Simulation summary

When cuprous oxide (111) (Pn-3m) with a Mg<sub>3</sub>Nb<sub>6</sub>O<sub>11</sub>(0001) (P-3m1) overlayer is calculated with r2SCAN+rVV10 with HSE06 band edges, the valence band offset E<sub>v</sub>(Mg<sub>3</sub>Nb<sub>6</sub>O<sub>11</sub>) − E<sub>v</sub>(Cu<sub>2</sub>O) is 0.824 eV and the conduction band offset E<sub>c</sub>(Mg<sub>3</sub>Nb<sub>6</sub>O<sub>11</sub>) − E<sub>c</sub>(Cu<sub>2</sub>O) is 0.0538 eV.